Computed values

## Hf3TiC4 in Pm-3m
GGA-PBEsol results
near-Fermi-level density of states (DOS, window half-width ≈ 0.2 eV): 0.134 states/eV per atom
polycrystalline shear modulus in the Voigt-Reuss-Hill approximation: 190.0 GPa
E_Hill: 456.4 GPa
elastic constant C11: 545.1 GPa
elastic constant C12: 109.2 GPa
elastic constant C44: 173.4 GPa